crystal, symmetry, case, method, remark, result
clean β-Si3N4(0001) surface, -, "In atom (bonded to 2 C, and to N of the surface) of intact adsorbed InMe3, surface coverage 0.67 nm⁻²", PBEsol ΔSCF on r2SCAN+rVV10 geometries, "its lab check passed, but had no case like this; the surface is metastable, as it has a lower form; partly dissociated, with a bond stretched by over 18%; its calibration, in a metal, may not carry over; at best metastable, as a reacted form is lower", "In 3d5/2 core ionization energy (relative to the vacuum level of the surface with no adsorbate, calibrated using one experimental peak) 450.83 eV"
addition channel of the gas-phase MoO2F2 + SiH4 reaction leading to MoO(SiH3)(OH)F2, -, -, ωB97X-D3(BJ), -, "first reactant's Hirshfeld charge on molybdenum 1.10 e; second reactant's reacting H–Si bond length 1.48 Å; H-Si Mayer BO (reacting bond, reactant 2) 0.96"
fluorite calcium difluoride, -, "Na replacing Ca, lowest-energy configuration for each charge state", DD-r2SCAN, the supercell may bias an open shell's anisotropy; not checked against measurements, "lowest principal value of the force dipole tensor at defect charge q = 0 (positive when it dilates the crystal) -1.4 eV; second-largest principal component of the elastic dipole tensor for charge state 0 (positive if the defect expands the lattice) 2.7 eV; elastic dipole tensor, max. principal value (q = 0, > 0 for expansion) 3.3 eV"
a-HfO2 slab with 6.7 surface OH per nm², -, "HfCl4 adsorbed on a full inhibitor layer of butylphosphonic acid (bound by BuPO3H2 + OH* → PC4H10O3* + H2O; 3.3 per nm²), in-plane cell area 1.19 nm²", transition-state theory on rev-vdW-DF2//r2SCAN+rVV10, not checked against measurements; it binds more strongly between the inhibitors; one patch of a glass that a learned potential made; rates may be too high at low temperature; with estimated vibrations, Arrhenius activation energy for molecular desorption (250 °C) 0.88 eV; log10 of the rate constant for non-dissociative desorption in s⁻¹ at 150 °C 7.0; log10 of the rate constant for non-dissociative desorption in s⁻¹ at 250 °C 9.0; log10 of the rate constant for non-dissociative desorption in s⁻¹ at 350 °C 10.4
atomic N adsorbed on amorphous SiO2 with 4.1 Si-CH3 per nm², -, coverage of 0.69 nm⁻², HSE06-D3//r2SCAN+rVV10, "not checked against measurements; one small patch, and a learned potential made the glass; at best metastable, as a reacted form is lower in r2SCAN+rVV10; a bond of the surface opens", adsorption energy E_ads (negative = exothermic) -0.96 eV; adsorption energy relative to ½ N2 3.94 eV
bare Mo(110), -, "reaction Hf(MeCp)2Me(OMe) → Hf(MeCp)2Me* + OMe* (Hf(MeCp)2Me(OMe) = methoxo(methyl)bis(methylcyclopentadienyl)hafnium), 1.12 nm² cell", rev-vdW-DF2//r2SCAN+rVV10, not checked against measurements; other bonds change too, "annealed-surface reaction energy, separated reactants to adsorbed products -2.61 eV"
the first intermediate in the aqueous cleavage of the Si-N bond of SiCl(OH)2-NHSiH3 (a cluster model of nitride with leftover Cl) by HF, -, "3 further explicit waters, etchant at 1 mol/L, associative path; at this point: adduct", B3LYP-D4/C-PCM, -, Si(central)–N(leaving) bond length 1.712 Å; interatomic distance between Si and F in the new bond 1.719 Å; bond angle between the newly attached and departing groups 92 °
glassy InGaZnO4, -, "In atom (neighbours O at 2.11, 2.14, 2.16, 2.20 and 2.27 Å; nearest metal In at 3.22 Å; 4.95 Å from the defect) at an O vacancy (charge +1; the missing O was bonded to 1 In, 1 Ga and 2 Zn; nearest metals Ga at 1.9 Å, Zn at 2.2 Å, Zn at 2.3 Å, In at 2.4 Å and Zn at 3.3 Å)", HSE06 on r2SCAN geometries, not checked against measurements; a learned potential made the glass; it may ionize in a larger cell; this method's Ga and In couplings were 30 to 70% too small in two measured radicals; the isotropic part lacks core polarization; this form is never the stable one in HSE06, isotropic ¹¹⁵In HFCC 182 MHz; principal value of A(¹¹⁵In) with the smallest magnitude 179 MHz; middle eigenvalue of the In-115 hyperfine matrix (ordered by magnitude) 179 MHz; strongest principal hyperfine coupling to the indium-115 nucleus 188 MHz
gaseous SnH2(NMe2), -, name: (dimethylamido)dihydridotin, binary-encounter-Bethe (BEB) theory on Hartree-Fock orbitals with an ωB97M-V threshold, not checked against measurements; its ionization threshold is unsure, total ionization cross section at an incident electron energy of 50 eV 12.3 Å²; total ionization cross section at an incident electron energy of 70 eV 12.7 Å²; total ionization cross section at an incident electron energy of 100 eV 12.1 Å²; total ionization cross section at an incident electron energy of 200 eV 9.27 Å²; total ionization cross section at an incident electron energy of 500 eV 5.30 Å²; total ionization cross section at an incident electron energy of 1000 eV 3.18 Å²
a free-standing (010) film of 6 cation layers cut from polar orthorhombic (Pca21) Hf0.5Zr0.5O2, -, "polar axis c, Hf and Zr in alternate planes, with 2 × (O replaced by NH) on each face per 27 Å² cell", one-shot HSE06 on r2SCAN+rVV10 orbitals and geometries, not checked against measurements; sensitive to the arrangement of H; the k-mesh can miss a band edge, ionisation energy (mean of both faces) 6.27 eV; electron affinity E_vac − E_C (avg. of both sides) 1.58 eV; calculated bandgap energy (counting any surface states) 4.7 eV
aqueous [Ni(C5H7NO4)(H2O)3] complex, -, "octahedral, triplet, ligand bound by 1 amine N and 2 carboxyl O; ligand, in any protonation state: L-glutamate", B3LYP-D4/C-PCM with 12 explicit outer waters, -, "avg. d(Ni–O_carboxyl) 2.076 Å; average Ni–N(amino) bond distance 2.075 Å; mean nickel–oxygen distance for inner-sphere water ligands 2.129 Å; count of donated hydrogen bonds to outer-sphere water 6; hydrogen-bond number N_HB (donor: outer waters, acceptor: solute) 8"
SnHI3⁺ → H⁺ + SnI3 in the gas phase, -, -, ωB97M-V//ωB97X-D3(BJ), not checked against measurements, E_diss at 0 K 6.98 eV
Ne + As system (two neutral atoms in free space), -, "lowest state found, referenced to the free atoms", scalar-relativistic r2SCAN, not checked against measurements, interaction energy ΔE_int at 0.15 Å 10970.1 eV; interaction energy ΔE_int at 0.2 Å 6330.3 eV; interaction energy ΔE_int at 0.25 Å 4050.9 eV; interaction energy ΔE_int at 0.3 Å 2662.2 eV; interaction energy ΔE_int at 0.35 Å 1805.1 eV; interaction energy ΔE_int at 0.4 Å 1262.9 eV
CCC* → C2* + C* on Ni/Si-terminated NiSi(111), -, -, RPBE//rev-vdW-DF2, a much lower path may exist, activation barrier relative to the adsorbed reactant 2.04 eV
bare RuAl(110) surface, -, "Si atom (bonded to H and 3 Cl) of intact adsorbed SiHCl3, surface coverage 1.00 nm⁻²", PBEsol ΔSCF on r2SCAN+rVV10 geometries, "its lab check passed, but had no case like this; at best metastable, as a reacted form is lower", "Si 2p3/2 binding energy (referenced to the Fermi level, calibrated to one measured line) 102.74 eV"
the aqueous cleavage of the Sn-O bond of Sn(CH3)(OH)2-OSn(OH)2CH3 (a cluster model of a tin-oxo resist) by HF2⁻ with NH4⁺, -, "3 further explicit waters, etchant at 1 mol/L, its parts already together, a path on which the metal first binds the new group", PBE0-D3(BJ)/SMD//B3LYP-D4, "this method missed its lab check; the metal has fewer neighbors than in many solids, so may react far more easily than its film; the metal may hold too few waters; ωB97M-V's barriers on metals are below measured ones; forms with a further bridge, which can be much lower, were left out", Gibbs free energy barrier at 25 °C (largest rise from the reactants or any preceding minimum) 40.2 kJ mol⁻¹; log10 of the per-bond transition state theory rate in s⁻¹ at 25 °C with 1 M preformed etchant complex 5.7
V-phase AlSc2Si2, -, relaxed using the r2SCAN functional, LAK, -, ⟨v_F⟩ 5.21 ×10⁵ m/s
Ru segregated at the Σ5 (310)[001] symmetric tilt grain boundary in fcc Cu, -, "optimal segregation site, A = 0.81 nm² per solute atom", r²SCAN, -, shortest Ru–Cu interatomic distance involving the solute 2.62 Å; Bader charge of the Ru solute -0.04 e; magnetic moment of the Ru solute (Hirshfeld) 1.20 μ_B; V_Voronoi of the Ru solute 14.3 Å3
the gas-phase dissociative ionization e⁻ + ZnF(OH) → ZnF + OH⁺ + 2 e⁻, -, -, CCSD(T)//ωB97X-D3(BJ), not checked against measurements, thermochemical threshold at 0 K 17.19 eV
"HNMe2 adsorbed on TiN(111), with a full layer of O in the places of the next N, and H on one O in three", -, "coverage 1.08 per nm², intact", r2SCAN+rVV10, "not checked against measurements; an idealized termination; at best metastable, as a reacted form is lower in r2SCAN+rVV10", adsorption energy E_ads (negative = exothermic) -0.97 eV
the reaction CCCC* → CCC* + C* on Ru/Si-terminated CsCl-type RuSi(110), -, -, harmonic transition-state theory on r2SCAN+rVV10//rev-vdW-DF2, the same calculation in rev-vdW-DF2 missed its lab check on barriers; the surface itself rearranges, "log10 k_fwd (s⁻¹) at 200 °C -3.2; log10 k_fwd (s⁻¹) at 300 °C -0.3; log10 k_fwd (s⁻¹) at 400 °C 1.7; common logarithm of the rate constant of the back reaction in s⁻¹ per site, at 300 °C and unit coverages -1.4"
nickeline (nickel monoarsenide), -, -, TASK, not checked against measurements; the lattice has imaginary phonons at 295 K in one or more functionals, "total Fermi surface area, summed over both spins 35.7 Å⁻²; ⟨v_F⟩ 8.02 ×10⁵ m/s; Fermi-level DOS per atom 0.425 states/(eV atom)"
polar Pca2₁ phase of Hf0.5Zr0.5O2 with 3.12 cat.% Mg and compensating vacancies on 1.56% of O sites, -, "film orientation (001), -1% biaxial strain, Zr16Hf15MgO63 simulation cell, one quasi-random structure", r2SCAN+rVV10, -, "cell volume per cation 33.05 Å3; avg. polar displacement of anions vs. ideal fluorite lattice sites 0.281 Å; (σ_xx + σ_yy)/2 with z along the plane normal, tensile positive -4.7 GPa"
WO3, P21/c, "S on O's site, on the 4e site with 2 W neighbours at a mean 1.97 Å", DD-RSH-CAM, this charge state isn't settled, nearest-neighbor S-O distance (charge state +6) 1.53 Å; displacement of S from the lattice site in charge state +6 1.97 Å; nearest-neighbor S-W distance (charge state 0) 2.15 Å; displacement of S from the lattice site in charge state 0 0.71 Å
shorted metal-ferroelectric-metal structure of Pca2_1 Hf0.5Zr0.5O2(001) with Mo(110) as top and bottom electrodes, -, "8 cation planes thick, ordered alloy, bcc Mo strained to fit the film, abrupt single-domain model, polarization counted from cubic fluorite, polarized from bottom to top, with one O vacancy between cation planes 3 and 4 from the bottom, on a site that is fourfold in the bulk, one per 79 Å², neutral cell, planes counted from the interface that the polarization points away from", r2SCAN+rVV10, not checked against measurements, average atoms-in-molecules (AIM) charge per cation in cation layer 7 2.66 e; average atoms-in-molecules (AIM) charge per cation in cation layer 8 2.27 e
pristine Ru(0001), -, "full inhibitor layer of butanoic acid (bound by nPrCOOH → C4H7O2* + ½ H2), 1.57 nm² supercell, coverage of 6.3 molecules/nm²", rev-vdW-DF2//r2SCAN+rVV10, r2SCAN+rVV10 missed its lab check on layers' densities and losses, layer-averaged reaction energy per molecule -1.45 eV; ΔE_r of re-attaching the weakest-held molecule -1.21 eV
the gas-phase reaction cyclo[C(CH2CH3)CH2CH2CH2CH2CH] → cyclo[C(CH2CH3)CHCH2CH2CHCH] + H2, -, -, transition-state theory on r2SCAN-D4//PBE0-D3(BJ) with Lindemann falloff, the same calculation in ωB97M-V missed its lab check on main-group rates, log10 of the rate constant in s⁻¹ at 300 °C in 100 Pa of N2 -8.3
B substituting for Si at the Σ11 (113)[1-10] symmetric tilt grain boundary in fluorite NiSi2, -, "substituting for Si 1.1 Å from the boundary plane, one solute atom per 0.72 nm²", r²SCAN, not checked against measurements; the solute relaxes over 1 Å off that site, energy change on moving the solute from a substitutional site in bulk NiSi2 to the segregation site -0.33 eV
H interstitial near the amorphous HfO2/amorphous Al2O3 interface, -, "distance to interface 2 = 4.6 Å, in a-Al2O3, CN(O) = 1 at q = +1, CN(Al) = 2 at q = -1", HSE06, one site in one model; a metastable level; this method missed its lab check, defect level (0/-1) above E_V of a-Al2O3 2.14 eV; conduction band minimum of amorphous Al2O3 minus the (0/-1) charge transition level 3.30 eV
ceria (ceric oxide), "Fm-3m, #225", Ti replacing Ce, r²SCAN, -, nearest-neighbor Ti-O distance (charge state +4) 1.90 Å; displacement of Ti from the lattice site in charge state +4 0.72 Å; nearest-neighbor Ti-O distance (charge state +3) 1.88 Å; displacement of Ti from the lattice site in charge state +3 0.62 Å; nearest-neighbor Ti-O distance (charge state +2) 1.90 Å; displacement of Ti from the lattice site in charge state +2 0.53 Å
outward diffusion of O at the Si-terminated MnP-type RhSi(011) surface, -, "axes b < a < c, 1.3 O atoms/nm², from its most stable site 2.15 to 4.3 Å deep to that up to 2.15 Å deep", r2SCAN+rVV10 on rescaled rev-vdW-DF2 geometries, "not checked against measurements; a whole plane shifted sideways, so it may depend on the slab's size", overall barrier height excluding zero-point energy 0.18 eV
substitutional H on an O site in amorphous indium zinc oxide (In/Zn = 2/1), -, "mean over 5 sites with 3 In around the site, Fermi level at the conduction band minimum, against ½O2 and ½H2", HSE06, a learned potential made the glass; not checked against measurements, formation energy in charge state +1 2.30 eV